Computed values

Crystal & Symmetry & Case & Theory & Average volume per atom [Å^3/atom] \\
\hline
trigonal InY$_{2}$AlN$_{4}$ & P3m1 & +1% (0001) biaxial strain & GGA-PBEsol & 15.5 \\